| Crystal | Case | Functional | Remark | Ti-Cl bond length (min) [Å] | max. Ti-Cl bond distance [Å] | Shortest Ti–O bond length to the surface [Å] | max. Ti-O bond length (adsorbate-substrate) [Å] | Perpendicular height above the outermost heavy atom of the adsorbate-free substrate [Å] |
|---|---|---|---|---|---|---|---|---|
| amorphous Ta2O5 with 4.7 OH per nm² | Ti atom (in Cl3Ti; bonded to 3 Cl, and to 3 O of the surface) of the adsorbed product of the step O-H* + TiCl4 → O-TiCl3* + HCl, coverage 0.79 per nm² | r²SCAN+rVV10 | one small patch, and a learned potential made the glass; the surface is metastable, as it has a lower form; the product may have lower forms | 2.22 | 2.29 | 1.96 | 2.32 | -0.4 |